Within RPBE, a single Bi adatom at a B step (with a triangular microfacet) of Al(111) (remark: the same calculation in r2SCAN+rVV10 missed its lab check on metal adatoms) is found to have a step-foot adsorption energy, E_ads = E(slab+atom) − E(slab) − E(atom) of -2.722 eV.
Within PBEsol, a single Sb adatom at an A step (with a square microfacet) of Ag(111) (remark: not checked against measurements) is found to have a step-foot adsorption energy, E_ads = E(slab+atom) − E(slab) − E(atom) of -3.915 eV.
Within r²SCAN+rVV10, a single Al adatom at a close-packed step of Ta(110) (remark: this method missed its lab check on metal adatoms; the slab's magnetism may be an artefact) is found to have a step-foot adsorption energy, E_ads = E(slab+atom) − E(slab) − E(atom) of -4.792 eV.
Within PBEsol, one Co adatom at the A step of Mg(0001), the step with a square microfacet (remark: the same calculation in r2SCAN+rVV10 missed its lab check on metal adatoms; the adatom is metastable, as it's lower once it enters or rearranges the surface) is found to have a step-foot adsorption energy, E_ads = E(slab+atom) − E(slab) − E(atom) of -3.968 eV.